Simulation summary

Calculations on a surface Mo atom (bonded to 10 Mo, and to 2 C and N of the adsorbate; level with the adsorbate-free surface's top heavy atom) beside the adsorbed product of the step aniline → NHPh* + H* (aniline dissociates at a bond to H) on bare Mo(110) (coverage 0.89 per nm²) with r2SCAN on r2SCAN+rVV10 geometries (remark: the product may have lower forms) yield a Bader charge of Mo (ground state) of 0.33 e and a Bader charge of Mo (with the core hole, counting its charge) of -0.12 e.